[ωB97M-V//ωB97X-D3(BJ)] gaseous Si(CF3), name: (trifluoromethyl)silicon (remark: not checked against measurements): vertical IP = 8.26 eV, first adiabatic ionization energy (cation relaxes to a rearranged structure) = 6.37 eV, vertical electron affinity = 1.58 eV, VDE (anion) = 1.85 eV
[DFT (PBEsol)] interstitial O at the 52.2° Σ75 asymmetric GB in bcc Mo with (3 -4 0)/(2 -11 10) planes, 142 sites prescreened with a machine-learned potential, this one at rank 73 from the most stable, 0.67 solute atoms per square nanometre (remark: not checked against measurements): energy change on moving the solute from its most stable site in bulk Mo to this site (negative if bound) = -1.44 eV
[r2SCAN meta-GGA] amorphous GaZnO_x (Ga/Zn = 1/5), O atom (bonded to 2 Ga and 1 Zn; 2.90 Å from the defect) at an O vacancy holding one H (charge +1; as H on metal; the missing O was bonded to 2 Ga and 1 Zn; nearest metals Ga at 1.7 Å, Zn at 1.8 Å, Ga at 3.0 Å, Zn at 3.5 Å and Zn at 3.5 Å) (remark: not checked against measurements; a learned potential made the glass; includes a lasting rearrangement of the glass; without the cell's charged background, about 0.2 eV higher per unit of positive charge; with the core hole its sign may differ): initial-state contribution to the O 1s binding energy shift from the average over O atoms in the defect-free film = 0.10 eV, initial-state O 1s core-level binding energy shift relative to the same atom in the defect-free structure = -0.08 eV
[LAK on r2SCAN geometries] amorphous InGaZnO4 of low density (5.53 g/cm³), O atom (bonded to 2 In and 1 Ga at 1.83 to 2.14 Å), defect-free, quenched sample 5 (remark: such values missed their lab check; a learned potential made the glass): ¹⁷O quadrupolar coupling constant C_Q = 3.49 MHz